Compound	Space group	Theory	Total magnetic moment per atom [μB per atom]
Pd$_3$Rh	I4/mmm, #139	optB88-vdW	0.0
Zn$_2$Pd$_3$Ti	P4/mmm, #123	r²SCAN+D3(BJ)	0.1